r²SCAN run on rhenium (Re) in P63/mmc, In_Re defect (remark: not checked against measurements) finished: solution energy (against bulk In) = 1.54 eV
r²SCAN run on tungsten (W) in Pm-3n, A15 phase, pure shear stress on the (011) plane in the [100] direction finished: lowest phonon frequency (over a small supercell's wavevectors without the translations, negative if imaginary, at 24.5% shear strain) = 0.83 THz
r2SCAN with HSE06 band edges run on zinc-blende boron phosphide, Re_B defect (remark: spin-orbit coupling matters here, and is left out; less sure for a partly filled d or f shell) finished: transition level above valence band (+1/0) = 0.14 eV, transition level below conduction band (+1/0) = 1.82 eV
PBEsol on HSE06 geometries run on zircon (ZrSiO4), N_O defect, charge +2, spin 1/2, about C1 symmetry, nucleus: Zr with 7 O at 2.02 to 2.45 Å and 1 N at 2.21 Å, 2.21 Å from the atom with the most spin (remark: a lower, rearranged state exists; the isotropic part lacks core polarization) finished: axial ⁹¹Zr hyperfine coupling b (A∥ = a + 2b) = -0.79 MHz